Q: What does DD-PBE0 on HSE06 geometries give for Sc on Hf's site next to Sc on Hf's site in HfZrO4 [Pc] (polar orthorhombic phase, Hf and Zr in alternate (001) planes, charge -1, spin 1/2, about C1 symmetry, nucleus: Sc with 7 O at 2.11 to 2.31 Å, part of the defect, 2.15 Å from the atom with the most spin) (remark: not checked against measurements; this charge is never the stable one; the sign means little, as η is near 1)?
A: The ⁴⁵Sc quadrupolar coupling constant CQ is -9.05 MHz.